Task: estimate the one-shot HSE06 on r2SCAN+rVV10 orbitals and geometries result for a slab model of the monoclinic HfO$_{2}$ (111) surface (P21/c, free-standing, 3 cation layers) (H$_{2}$O coverage of 4 per 49 Å² on each side) (remark: not checked against measurements; sensitive to the arrangement of H; the k-mesh can miss a band edge).
Answer: electron affinity E$_{vac}$ − E$_{C}$ (bulk E$_{C}$, avg. of both faces) 1.27 eV

Task: estimate the one-shot HSE06 on r2SCAN+rVV10 orbitals and geometries result for a free-standing (101) film of 8 cation layers cut from polar orthorhombic (Pca21) ZrO2 (polar axis c, with 1 × (O²⁻ added on the positive face and O²⁻ taken off on the negative face) per 37 Å² cell) (remark: not checked against measurements; the k-mesh can miss a band edge).
Answer: electron affinity of the P+ face measured from the bulk E$_{C}$ 1.89 eV and E$_{ea}$ relative to the bulk conduction-band edge (negatively polarised face) 0.68 eV

Q: What does one-shot HSE06 on r2SCAN+rVV10 orbitals and geometries give for a slab model of the monoclinic Hf$_{0.5}$Zr$_{0.5}$O$_{2}$ (-111) surface (P21/c, free-standing, 2 cation layers) (interleaved Hf and Zr planes, each face modified by 4 replacement(s) of one O with 2 F per 44 Å² cell) (remark: not checked against measurements; it may have no barrier to the lower form; only metastable; the k-mesh can miss a band edge)?
A: The electron affinity χ referenced to the bulk CBM on the side with the higher vacuum level is 5.51 eV and the E$_{ea}$ relative to the bulk conduction-band edge (face with the lower vacuum energy) is 4.96 eV.